Calculated properties

With AM05, we obtain for MgTiF₆ (space group #225) (remark: doubtful) a directionally averaged hole effective mass (harmonic mean) of 3.141 m_0. Calculations on LuZrTi₂P₂ (space group #107) (+1.5% biaxial strain in the (001) plane, other dimensions held) with r²SCAN+D3(BJ) yield a DOS near EF (about ±0.2 eV) of 0.700 states/eV per atom, an E(ε) − E(0) of 7.726 meV atom⁻¹ and a mean biaxial stress (tension positive) of 4.750 GPa. Calculations on Ru₅RhAl₆ (space group #123) with r²SCAN yield a formation energy from the elements of -0.80 eV atom⁻¹. With GGA-PBEsol, we obtain for WNi₂Au (space group #123) a bulk resistivity at room temperature of 8.6 micro-ohm cm. With r²SCAN, we obtain for Al2GaSb3 (space group R3) (remark: without LO-TO splitting) a highest optical phonon frequency at Γ of 320 1/cm. Calculations on LaY₃Te₄F₄ (space group #10) with r²SCAN yield a formation energy from the elements of -2.83 eV atom⁻¹. With DFT-LDA, we obtain for BaSrMgAs₂ (space group #36) a volume of 29.0 Å^3/atom. Calculations on CaVB₄ (space group #191) with HSE yield a formation energy from the elements of -0.48 eV atom⁻¹. With r²SCAN, we obtain for Hf₂RuN₃ (space group #71) (on the lattice of Hf2NbN3) a mean nearest-neighbour distance of 2.212 angstrom and an average of the 6 shortest interatomic distances from the Ru site of 2.274 angstrom. Calculations on CsGaH₂ (space group #63) with RS-DDH yield a calculated minimum vertical band gap of 1.806 eV. With HLE16, we obtain for SrCaBi₂O₆ (space group #146) (-1.5% biaxial strain in the (10-10) plane) a calculated Eg of 2.15 eV. With GGA-PBEsol, we obtain for SrLaZn₂Sb₂ (space group #164) a Poisson's ratio from the Hill-averaged bulk and shear moduli of 0.222, a longitudinal wave velocity of the polycrystalline aggregate of 3.975 km/s, a transverse acoustic velocity vT in polycrystalline form of 2.376 km/s and a Debye temperature from elastic wave velocities of 263.7 K.